Simulation summary

Task: estimate the r2SCAN+rVV10 result for GaN(0001), with NH2 on three in four of the top Ga atoms and NH3 on the rest, after replacing 8.6 NH2 per nm² by Br (1.05 nm² cell) (remark: a rebuilt layer, which a real surface needn't reach; the polar slab has an unscreened field).
Answer: mean Bader charge before the modification (surface Ga bonded to 1 Br of the added atoms) 1.68 e, mean Bader charge after the modification (surface Ga bonded to 1 Br of the added atoms) 1.61 e, mean length of the intact back bonds to N before the modification (surface Ga bonded to 1 Br of the added atoms) 1.940 Å and mean length of the intact back bonds to N after the modification (surface Ga bonded to 1 Br of the added atoms) 1.940 Å

Task: estimate the r2SCAN+rVV10 result for reconstructed clean C54-TiSi$_2$(001) after adsorption of 23.0 F per nm² (lateral cell area of 1.57 nm²) (remark: a rebuilt layer, which a real surface needn't reach; r2SCAN+rVV10's magnetism here may be an artefact).
Answer: mean Bader charge before the modification (surface Si bonded to 3 F of the added atoms) -0.29 e, mean length of the intact back bonds to Si before the modification (surface Si bonded to 3 F of the added atoms) 2.313 Å and mean length of the intact back bonds to Si after the modification (surface Si bonded to 3 F of the added atoms) 2.305 Å

Q: What does r2SCAN+rVV10 give for the (0001) surface of hexagonal La$_2$O$_3$, initially bare, after adsorbing 1.7 HCl per square nanometre (lateral cell area of 1.20 nm²)?
A: The mean Bader charge before the modification (surface O bonded to 1 H of the added atoms) is -1.38 e, the mean Bader charge after the modification (surface O bonded to 1 H of the added atoms) is -1.33 e, the mean length of the intact back bonds to La before the modification (surface O bonded to 1 H of the added atoms) is 2.347 Å and the mean length of the intact back bonds to La after the modification (surface O bonded to 1 H of the added atoms) is 2.585 Å.